First-principles data

We ran SevenNet-l3i5 (machine-learned potential) on Ni3Pd3Fe2 (Pmmm) and found that its formation energy is -0.07 eV per atom.

We ran HSE06+BSE on Lu2YLa3O9 (P3m1) (-3% biaxial strain in the (10-10) plane) and found that its refractive index at λ = 589 nm from the Bethe–Salpeter equation is 2.164.